Crystal & Symmetry & Theory & Remark & Direct absorption onset at α = 1 μm⁻¹ [eV] & Calculated absorption threshold measured from the band-gap energy [eV] & Direct absorption onset at α = 10 μm⁻¹ [eV] & Direct contribution to the absorption coefficient at 589 nm [per μm] & Limiting efficiency of a 0.5-micrometre-thick solar cell based on the direct absorption spectrum [%] \\
\hline
Cs2NaCoH6 & P-3m1 & r2SCAN shifted to the HSE06 gap & - & 4.44 & 0.23 & 5.96 & 0.00 & 0.0 \\
triclinic C$_{11}$H$_{6}$AgNO$_{4}$ & P-1 & r2SCAN+rVV10 shifted to the HSE06 gap & - & 3.47 & 0.07 & 3.58 & 0.00 & 1.4 \\
C28H30N4O4 & P-1 & r2SCAN+rVV10 shifted to the HSE06 gap & - & 3.54 & 0.00 & 3.61 & 0.00 & 1.1 \\
tetragonal Li$_{8}$N$_{2}$Te & I4$_{1}$md & r2SCAN shifted to the HSE06 gap & - & 3.56 & 0.17 & 3.75 & 0.00 & 1.0 \\
rhombohedral ZnCr$_{2}$SnO$_{6}$ & R3 & r2SCAN+U shifted to the HSE06 gap & - & 4.33 & 0.36 & 4.64 & 0.00 & 0.0 \\
rhombohedral RbAtF$_{2}$ & R-3m & r2SCAN shifted to the HSE06 gap & - & 5.01 & 2.26 & 5.71 & 0.00 & 0.4 \\
orthorhombic ordered BaSe$_{0.25}$S$_{0.75}$ & Cmmm & r2SCAN+rVV10 shifted to the HSE06 gap & - & 3.14 & 0.15 & 3.42 & 0.00 & 3.2 \\
orthorhombic Sr$_{4}$CoHfO$_{8}$ & Cmmm & r2SCAN+U shifted to the HSE06 gap & - & 3.09 & 0.18 & 3.35 & 0.00 & 3.8 \\
rhombohedral La$_{6}$UO$_{12}$ & R-3 & r2SCAN shifted to the HSE06 gap & - & 4.47 & 0.73 & 4.92 & 0.00 & 0.1 \\
trigonal NaSrTbCl$_{6}$ & P-31c & r2SCAN+rVV10 shifted to the HSE06 gap & 4f levels left out & 6.76 & 0.19 & 6.84 & 0.00 & 0.0 \\
anatase-type SnO$_{2}$ & - & r2SCAN shifted to the HSE06 gap & - & 4.13 & 0.74 & 4.77 & 0.00 & 0.0 \\
triclinic TlNpSn$_{2}$Cl$_{8}$ & P-1 & r2SCAN+rVV10 shifted to the HSE06 gap & - & 3.81 & 0.53 & 5.01 & 0.00 & 0.9 \\
rhombohedral ScNb$_{3}$(PO$_{4}$)$_{6}$ & R3 & r2SCAN shifted to the HSE06 gap & - & 4.61 & 0.03 & 4.72 & 0.00 & 0.0 \\
CsFe(SO4)2 & P-3m1 & r2SCAN+U shifted to the HSE06 gap & - & 3.49 & 0.17 & 3.64 & 0.00 & 1.5 \\
hexagonal Ba$_{4}$Nb$_{2}$O$_{9}$ & P6$_{3}$/m & r2SCAN shifted to the HSE06 gap & - & 5.26 & 0.10 & 5.78 & 0.00 & 0.0 \\
hexagonal Ba$_{2}$SrI$_{6}$ & P-62m & r2SCAN shifted to the HSE06 gap + SOC & - & 4.33 & 0.96 & 4.99 & 0.00 & 0.3 \\
monoclinic Rb$_{2}$BiSbO$_{4}$ & C2 & r2SCAN shifted to the HSE06 gap & - & 3.24 & 0.23 & 4.31 & 0.00 & 2.7 \\
monoclinic PbAl$_{2}$Cl$_{8}$ & C2/c & r2SCAN+rVV10 shifted to the HSE06 gap & - & 5.39 & 0.06 & 5.73 & 0.00 & 0.0 \\
hexagonal AlMnY$_3$S$_7$ & P6$_3$ & r2SCAN shifted to the HSE06 gap & - & 2.97 & 0.13 & 3.66 & 0.00 & 4.7 \\
trigonal MnThBr$_{6}$ & P-31m & r2SCAN+U+rVV10 shifted to the HSE06 gap & - & 4.40 & 0.50 & 4.72 & 0.00 & 0.0 \\
tetragonal Ba$_{2}$SrSc$_{2}$O$_{6}$ & I4/mmm & r2SCAN shifted to the HSE06 gap & - & 4.96 & 0.93 & 5.74 & 0.00 & 0.0 \\
orthorhombic ordered Ba$_{0.5}$Sr$_{0.5}$PbBr$_{4}$ & Pmmm & r2SCAN shifted to the HSE06 gap + SOC & - & 3.20 & 0.12 & 3.72 & 0.00 & 2.9 \\
CsCr(CO3)2 & R-3 & r2SCAN+U shifted to the HSE06 gap & - & 4.76 & 0.09 & 4.82 & 0.00 & 0.0 \\
triclinic (NH$_{4}$)$_{2}$TiP$_{4}$O$_{13}$ & P-1 & r2SCAN+rVV10 shifted to the HSE06 gap & - & 4.78 & 0.01 & 4.95 & 0.00 & 0.0 \\
triclinic BaZnSn$_{2}$F$_{8}$ & P-1 & r2SCAN+rVV10 shifted to the HSE06 gap & - & 4.78 & 0.16 & 4.90 & 0.00 & 0.0 \\
C5H10Cl2O2 & Cc & r2SCAN+rVV10 shifted to the HSE06 gap & - & 7.31 & 0.15 & 7.79 & 0.00 & 0.0 \\
BaPbGeO4 & P212121 & r2SCAN shifted to the HSE06 gap & - & 4.81 & 0.08 & 4.84 & 0.00 & 0.0 \\
triclinic Y$_{2}$SiO$_{4}$(CO$_{3}$) & P-1 & r2SCAN shifted to the HSE06 gap & - & 7.05 & 0.17 & 7.67 & 0.00 & 0.0 \\
Sr3YFeO6 & R-3c & r2SCAN+U shifted to the HSE06 gap & - & 3.67 & 0.25 & 4.11 & 0.00 & 0.8 \\
trigonal TlPbScCl$_{6}$ & P-31c & r2SCAN shifted to the HSE06 gap + SOC & - & 4.38 & 0.05 & 4.58 & 0.00 & 0.0 \\
monoclinic Cs$_{2}$RbLaCl$_{6}$ & C2/m & r2SCAN+rVV10 shifted to the HSE06 gap & - & 6.69 & 0.20 & 6.75 & 0.00 & 0.0 \\
triclinic C$_{8}$H$_{8}$N$_{2}$O$_{3}$ & P-1 & r2SCAN+rVV10 shifted to the HSE06 gap & - & 4.13 & 0.20 & 4.16 & 0.00 & 0.0 \\